Calculated properties

## a-Y2O3, reaction Y-O + HBr → Y-Br + H-O of one molecule with one Y-O bond, at a 2.45 Å Y–O bond taken as representative, attacked Y coordinated to 7 O, leaving O to 4 Y at angles of 88°, 91° and 141° to the bond, FS
r2SCAN+rVV10 results
remark: a learned potential made the glass; other bonds change too; the molecule falls apart with no barrier; the attacked bond doesn't fully break
net Bader charge of the yttrium atom under attack: 2.18 e
Bader charge on the leaving O atom: -1.40 e
partial charge (Bader) on the molecule's Br: -0.76 e
net Bader charge on the transferring H: 0.58 e